[r²SCAN+rVV10] C9H3F5O2 (P-1, no. 2): distance to the next valence band = 0.00 eV
[DFT-r2SCAN] Pd6InAl (P4/mmm): unscreened plasma energy of free electrons = 5.21 eV, least unscreened plasma energy over polarisations = 5.10 eV, plasmonic quality −ε1/ε2 at 633 nm = 0.17, sunlight absorbed by an opaque piece = 37 %, daylight through a 10 nm film = 17 %, width of hyperbolic range = 0.00 eV
[r²SCAN shifted to the HSE06 gap] UTh3Sr3N8 (R-3m, no. 166): refractive index at 589 nm (across c) = 2.78, refractive index at 589 nm (along c) = 2.45
[DFT-r2SCAN] TiNiP (P-62m): magnetisation = 0.14 T, spin polarisation at Fermi level = 23 %
[r²SCAN+rVV10] C3H4N4O (P21/c): distance to the next valence band = 0.00 eV
[r²SCAN shifted to the HSE06 gap] indium sulphide (I4_1/amd, no. 141): refractive index at long wavelengths = 2.50, electronic permittivity = 6.26, refractive index at 589 nm = 2.70, birefringence at long wavelengths = 0.022, birefringence at 589 nm = 0.030, onset of direct absorption at 1 per μm = 2.52 eV; vs experimental value: electronic permittivity = 6.5 (β, 300 K, n-type); In2S3 (γ, P-3m1): refractive index = 2.84 (300 K, Sb-doped)
[DFT-r2SCAN] Zn3PtIr2Y2La (Amm2, no. 38): unscreened plasma energy of free electrons = 3.45 eV, least unscreened plasma energy over polarisations = 2.93 eV, lowest plasmon = 13.38 eV, plasmonic quality −ε1/ε2 at 633 nm = 0.22, sunlight absorbed by an opaque piece = 39 %, daylight through a 10 nm film = 25 %
[DFT-r2SCAN] Ni2Sc3 (R-3, no. 148): states at the Fermi level per eV per atom of its element (Sc 3d) = 1.31, states at the Fermi level per eV per atom of its element (Ni 3d) = 0.38